| Compound | Symmetry | Method | Electron effective mass [m_e] |
|---|---|---|---|
| Cd<sub>2</sub>InLiS<sub>2</sub>Se<sub>2</sub> | #42 | r²SCAN+D3(BJ) | 0.19 |
| CaLi<sub>2</sub>OSe | #123 | MS-PBEl | 0.42 |